Simulation summary

PET-OMat-S (machine-learned potential) run on GaAlAsSb (R3m, no. 160) (remark: without LO-TO splitting) finished: top zone-centre optical mode = 313 cm-1
PET-OMat-S+D3(BJ) (machine-learned potential) run on InGaSe2 (P63mc, no. 186) (remark: without LO-TO splitting) finished: top zone-centre optical mode = 261 cm-1
r2SCAN run on GaI3, two-dimensional crystal, on the lattice of InI3 (remark: without LO-TO splitting) finished: top zone-centre optical mode = 186 cm-1
PBEsol run on B2Al2N3P (Pm, no. 6) (remark: without LO-TO splitting) finished: top zone-centre optical mode = 926 cm-1
MACE-MPA-0 (machine-learned potential) run on VN (P-6m2), on the lattice of WN (remark: without LO-TO splitting) finished: top zone-centre optical mode = 292 cm-1
PBEsol run on MnVC2 (P-6m2) (remark: without LO-TO splitting) finished: top zone-centre optical mode = 752 cm-1
SevenNet-0 (machine-learned potential) run on In2AlAs2Sb (P3m1, no. 156), at 2 GPa (remark: without LO-TO splitting) finished: top zone-centre optical mode = 311 cm-1
GFN1-xTB (tight binding) run on CdZnGa4O8 (C2/m) (remark: without LO-TO splitting) finished: top zone-centre optical mode = 517 cm-1
r2SCAN run on theta-CuGa2 (P4/mmm), -0.75% biaxial strain in the (001) plane (remark: without LO-TO splitting) finished: top zone-centre optical mode = 248 cm-1
GFN1-xTB (tight binding) run on WZrS3Se (P3m1) (remark: doubtful: it relaxed to a cell whose proportions differ from the given one's by over 8%; without LO-TO splitting) finished: top zone-centre optical mode = 394 cm-1
SevenNet-0 (machine-learned potential) run on PbTiO2Se (P4/mmm, no. 123) (remark: without LO-TO splitting) finished: top zone-centre optical mode = 334 cm-1
SevenNet-0 (machine-learned potential) run on HfTiO4 (P-4m2, no. 115), on the lattice of HfSnO4 (remark: without LO-TO splitting) finished: top zone-centre optical mode = 606 cm-1
PBEsol run on Na2KTlF6 (Fm-3m) (remark: without LO-TO splitting) finished: top zone-centre optical mode = 501 cm-1
PBE run on MgZn3S4 (P3m1), +3% biaxial strain in the (0001) plane (remark: doubtful; without LO-TO splitting) finished: top zone-centre optical mode = 346 cm-1
PBEsol run on TaNbO5 (Pmc21, no. 26), +2.4% biaxial strain in the (010) plane (remark: without LO-TO splitting) finished: top zone-centre optical mode = 991 cm-1
PET-OMat-S (machine-learned potential) run on ErHf (P-6m2) (remark: without LO-TO splitting) finished: top zone-centre optical mode = 98 cm-1
PET-MAD-S 1.6 (machine-learned potential) run on Pb2Pd3As (R-3m, no. 166) (remark: without LO-TO splitting) finished: top zone-centre optical mode = 185 cm-1
PBEsol run on HfZrSe4 (P-4m2, no. 115), at 3 GPa (remark: without LO-TO splitting) finished: top zone-centre optical mode = 240 cm-1
MACE-MPA-0 (machine-learned potential) run on Sr2AlNbO6 (P4/mmm, no. 123) (remark: without LO-TO splitting) finished: top zone-centre optical mode = 695 cm-1
MACE-MPA-0 (machine-learned potential) run on Cr6GaAl (Pm-3) (remark: without LO-TO splitting) finished: top zone-centre optical mode = 375 cm-1
rigid-ion Morse (force field) run on SnGeSiO6 (P2) (remark: without LO-TO splitting) finished: top zone-centre optical mode = 1050 cm-1
PBEsol run on Ge3Si5 (Pmm2, no. 25), +3% biaxial strain in the (001) plane, other dimensions held (remark: without LO-TO splitting) finished: top zone-centre optical mode = 453 cm-1
PBEsol run on CaMg2Bi2 (P-3m1, no. 164), -0.5% biaxial strain in the (0001) plane (remark: without LO-TO splitting) finished: top zone-centre optical mode = 235 cm-1
MACE-MPA-0 (machine-learned potential) run on Ti2NiZn (P4/mmm, no. 123) (remark: without LO-TO splitting) finished: top zone-centre optical mode = 232 cm-1